With ωB97M-V//ωB97X-D3(BJ), we obtain for the gas-phase dissociation SiH3(StBu)⁺ → SiH2(StBu) + H⁺ (remark: not checked against measurements) a 0 K dissociation energy of 8.63 eV. With HSE06, we obtain for O-vacancy-assisted migration of O-site N in rhombohedral AlLaO3 (path: the lowest for long-range travel, charge +1) (remark: rough, as the host's stress is far from linear; a rival form or path lies close; an unconfirmed saddle; not checked against measurements) a lowest principal component of the activation elastic dipole tensor, transition state minus the orientation average of the ground state (positive if the crystal expands) of -3.8 eV, an intermediate principal value of the saddle-point elastic dipole tensor relative to the orientation-averaged ground state (positive = expansive) of 7.2 eV and a largest principal value of the saddle-point elastic dipole tensor relative to the orientationally averaged ground-state dipole tensor (positive for lattice expansion) of 11.3 eV. With r2SCAN+rVV10, we obtain for the etch step HBr(g) → Br (on 1 Ga) + H (on 1 O) (HBr splitting its H-Br bond, starting over Ga and O) on fluorinated β-Ga2O3(010), with 2.9 terminal F and 8.7 bridging F per nm² (simulation box with 1.37 nm² in-plane area) (remark: the surface is metastable, as it has a lower form) an E_HOMO − E_vac of the slab before reaction of -8.95 eV, a vacuum-aligned LUMO level of the starting slab of -5.68 eV and a change Δp in the outward component of the cell's electric dipole moment from the starting surface to the activated complex of 0.11 e Å. With transition-state theory on HSE06-D3(BJ)//r2SCAN+rVV10, we obtain for the reaction O-H* + CoCp(CO)2 → O-Co(CO)2* + CpH (CoCp(CO)2 = dicarbonyl(cyclopentadienyl)cobalt) on amorphous Al2O3 film surface with an areal OH density of 7.2/nm² (10 Pa gas pressure, 1.11 nm² cell) (remark: r2SCAN+rVV10 missed its lab check on sticking probabilities; includes a surface proton's move; one patch of a glass that a learned potential made; the slab has a lower form) an Arrhenius activation energy of the reaction from the adsorbed state at 250 °C of 1.48 eV and a log k (base 10, k in s⁻¹) for the surface reaction from the adsorbed state at 250 °C of -1.4. With r2SCAN+rVV10//rev-vdW-DF2, we obtain for the reaction CH2CCHC* → CH2CCC* + H* on Co/Si-terminated CoSi(100) (remark: the same calculation in rev-vdW-DF2 missed its lab check; the slab's lower magnetic state isn't used) an Ea from the adsorbed reactant of 1.14 eV. With TASK, we obtain for nitrogen vacancy near the Si2N2O/Si(001) interface (within a-Si2N2O, 4.6 Å beyond interface 2, first shell of 3 Si) (remark: one site in one model; a metastable level in HSE06; the same calculation in HSE06 missed its lab check) a defect level (0/-1) above EV of silicon of 0.79 eV. With r2SCAN on r2SCAN+rVV10 geometries, we obtain for the reaction Si-O + HF → Si-F + H-O of one molecule with one Si-O bond in amorphous Al2SiO5 (at one 1.61 Å bond picked for a low product, with the attacked Si bonded to 4 O, and the leaving O to 1 Si and 1 Al at an angle of 155° to the bond) (remark: the same calculation in r2SCAN+rVV10 missed its lab check on reaction energies; a learned potential made the glass; other bonds change too; the search is unsure in glasses with a metal; the molecule splits at another bond first) a net reaction energy E_rxn (reference: molecule in vacuum and empty glass matrix, negative values favorable) of -1.03 eV. With r2SCAN+rVV10 + SOC, we obtain for free-standing 2H-MoSe2 monolayer with Ge at the Se site (remark: such values missed their lab check) a (1+/0) defect level above the top of the valence band of -0.41 eV, a (1+/0) defect level below the bottom of the conduction band of 1.87 eV, a (+1/0) charge transition level relative to the vacuum level of -5.89 eV, a (0/1-) defect level above the top of the valence band of 0.73 eV, a (0/1-) defect level below the bottom of the conduction band of 0.73 eV and a (0/-1) charge transition level relative to the vacuum level of -4.75 eV. Calculations on Ga3Pt2 [P-3m1] (r²SCAN geometry) with r2SCAN + Boltzmann transport with a constant mean free path (remark: this method missed its lab check) yield an apparent Hall density at T = 295 K based on the magnitude of the average RH of 1.39 ×10²² cm⁻³ and a Hall mobility per nm of mean free path at 295 K of 2.87 cm²/Vs. With r2SCAN on r2SCAN+rVV10 geometries, we obtain for a vacancy on the O sublattice at the 180° ferroelectric domain wall on (010) in polar orthorhombic (Pca2₁) HfO2 (tetragonal mode in antiphase across the wall, in-register polar layers (Pbca-like), +2 charge state, defect position (0.25, 0.25, 0.25) in nonpolar parent cell units, O site of coordination number 4, one defect every 53 Å² of wall, wall motion via oxygen crossing the cation layer) (remark: not checked against measurements; uncorrected for its images' field, which can attract the wall) an energy barrier for the domain wall to step through the defect in the easier direction of 1.347 eV, a migration barrier for the domain-wall step through the defect, harder direction of 1.376 eV, a ΔE_barrier for the DW to pass the defect, overall, easier direction of 1.440 eV and a largest overall uphill energy for the domain wall to get past the defect, harder of the two directions of 1.441 eV. With harmonic transition-state theory on optB88-vdW//rev-vdW-DF2, we obtain for dissociation of adsorbed CH3F into CH3* and F* on Si-terminated Mo3Si(110) (remark: the same calculation in rev-vdW-DF2 missed its lab check on barriers; a structure isn't fully relaxed) a log10(kf/s⁻¹) at 200 °C of 5.2, a log10(kf/s⁻¹) at 300 °C of 6.6, a log10(kf/s⁻¹) at 400 °C of 7.6, a log10 of the backward rate constant in site⁻¹ s⁻¹ at 300 °C and unit coverages of -10.1 and a log10 of the probability of reaction per surface impingement from the gas at 300 °C of -5.5. Calculations on Pt5Ca [P6/mmm] with r2SCAN yield an a-axis lattice constant of 5.3513 angstrom and a lattice parameter c of 4.3885 angstrom. Measurements on it find a = 5.322, c = 4.368 Å (Cu5Ca type). Calculations on Ru(Me-amd)(CO) adsorbed on Ru(0001) precovered with 9.8 O per nm² (1.02 nm² cell, Me-amd: N,N'-dimethylacetamidinate) with RPBE//rev-vdW-DF2 (remark: the same calculation in rev-vdW-DF2 missed its lab check on clean surfaces) yield a ΔE_form, energy zero set by solid Ru and CH4, NH3, H2O and H2 gases of 8.26 eV. Calculations on SiFI3 adsorbed on Si-terminated tetragonal MoSi2(112) with RPBE//rev-vdW-DF2 (remark: the same calculation in rev-vdW-DF2 missed its lab check on binding energies; an adsorbate has partly split) yield a harmonic free energy of adsorption at 10 Pa and 200 °C of 0.61 eV, a harmonic free energy of adsorption at 10 Pa and 300 °C of 0.85 eV and a harmonic free energy of adsorption at 10 Pa and 400 °C of 1.10 eV. Calculations on K(i) in 2H-WSe2 (atoms exchanged with reservoirs of the pure elements) with HSE06 (remark: a lower state may be missing; not checked against measurements) yield a defect formation energy at mid-gap of 1.52 eV, a defect charge state q (EF at midgap) of 1 e and an energy of formation for net charge +1 with the electron chemical potential at the VBM of 0.76 eV. Calculations on a Pca2_1 Hf0.5Zr0.5O2 (100) slab in vacuum (8 cation layers) (polar c axis, layer-by-layer Hf/Zr ordering, no adsorbates) with HSE06 on r2SCAN+rVV10 geometries (remark: this method missed its lab check; the k-mesh can miss a band edge) yield an ionization energy from the bulk VBM at the positive polar surface of 8.50 eV and a bulk-referenced ionization potential of the negatively polarized surface of 8.80 eV. Calculations on the reaction Mo((CH3)3CN)2(N(CH3)2)2* → Mo(CH3C(CH2)(CH3)N)((CH3)3CN)(N(CH3)2)2* + H* on Mo(110) precovered with 14.3 Zn per nm² (slab area 1.75 × 10⁻¹⁴ cm² per cell) with r2SCAN+rVV10//rev-vdW-DF2 (remark: the same calculation in rev-vdW-DF2 missed its lab check on clean surfaces' barriers) yield an Ea from the adsorbed reactant of 1.75 eV and an apparent activation energy relative to the gas-phase reactant of 0.01 eV. Calculations on the layered Ruddlesden-Popper perovskite Sr5Ti4O13 ((001) film at 0% biaxial strain, space group Ccc2, the ideal Ruddlesden-Popper cell's axes a ≤ b, single domain at 0 K and fixed strain) with PBEsol (remark: the same calculation in r2SCAN+rVV10 missed its lab check; functionals disagree on whether it's polar; the cell is polar, so this may be a frozen ferroelectric's response) yield an effective dielectric constant perpendicular to the film plane over a ±1 MV/cm field range of 50.9, an out-of-plane induced polarization at 1 MV/cm of 4.42 μC/cm² and an energy density ∫E dP on charging to 1 MV/cm along the surface normal of 2.20 J/cm³. Calculations on a ferroelectric Pca2_1 HfO2(001) film sandwiched between Ti(0001) electrodes under short-circuit conditions (8 cation planes thick, hcp Ti strained to fit the film, abrupt single-domain model, polarization counted from cubic fluorite, at the interface that the polarization points toward) with r2SCAN+rVV10 (remark: not checked against measurements; the film reconstructed here) yield an areal density of O(film)–Ti(electrode) contacts of 22.9 per nm², a shortest O(film)–Ti(electrode) distance of 2.04 angstrom, an interatomic distance averaged over O(film)···Ti(electrode) contacts of 2.12 angstrom, an areal density of Hf(film)–Ti(electrode) contacts of 26.7 per nm², a shortest Hf(film)–Ti(electrode) distance of 2.85 angstrom and an interatomic distance averaged over Hf(film)···Ti(electrode) contacts of 3.22 angstrom. With PBE0-D3(BJ)//ωB97X-D3(BJ), we obtain for an intermediate in the gas-phase formation of Rh(CH3)F5 and Al(CH3)2F from RhF6 and Al(CH3)3 via ligand exchange (quartet, whose only reacting bonds are the old Rh-F and the new Al-F) (remark: not checked against measurements) an enthalpy minus the summed enthalpies of the isolated reactants, all at 298 K of -348.8 kJ mol⁻¹. Calculations on the pre-abstraction complex for AlF3 + CH3 → AlF2 + CH3F (gas phase) (spin-1/2 state) with PBE0-D3(BJ)//ωB97X-D3(BJ) (remark: not checked against measurements) yield an enthalpy minus the summed enthalpies of the isolated reactants, all at 298 K of -48.6 kJ mol⁻¹. With B2GP-PLYP-D3(BJ)//ωB97X-D3(BJ), we obtain for the dissociation of an isolated HfCl2Br molecule into HfCl2 and Br⁻ upon capture of a free electron (remark: not checked against measurements; spin-contaminated) a thermochemical reaction threshold ΔE(0 K) of 1.33 eV. With PBEsol, we obtain for a single Ag adatom at a close-packed step of Ag(100) (remark: the same calculation in r2SCAN+rVV10 missed its lab check on barriers) an upper-terrace diffusion barrier (hopping) of 0.538 eV, an edge-diffusion activation barrier at the lower step edge (hop mechanism) of 0.332 eV, an activation energy for hopping down over the step edge, starting at the upper edge of 0.713 eV, an ES barrier for descent by hopping, E_saddle(step) − E_saddle(terrace) of 0.223 eV, an exchange barrier for interlayer transport down the step, measured from the upper-edge site of 0.581 eV and an additional step-edge barrier for exchange descent, taken as descent saddle energy minus terrace saddle energy of 0.091 eV. With DD-PBE0 on HSE06 geometries, we obtain for Mg on In's site next to a vacancy of O in bixbyite In2O3 [Ia-3] (charge +2, spin 1/2, on the In site with 6 O at a mean 2.19 Å, about C1 symmetry, nucleus: In with 6 O at 2.12 to 2.36 Å, 4.62 Å from the atom with the most spin) a quadrupolar coupling constant CQ of ¹¹⁵In of -126 MHz and an atomic spin population (Voronoi partitioning) of 0.000 electrons.